DFT results

[r²SCAN+U] Ag2CoScF7 [Imma], neutral Ag vacancy, site 4c at 0.25 0.25 0.25, Ag-rich (remark: Another defect let the crystal relax to a form that is 3 meV per atom lower, so the crystal is unstable at 0 K, and these numbers are for the undistorted form): E_f = 0.48 eV
[r2SCAN] SrPd2P2 [I4/mmm, tetragonal], single Pd ↔ Sr site swap, charge: 0: formation energy of a pair of neighbouring anti-site defects = 4.12 eV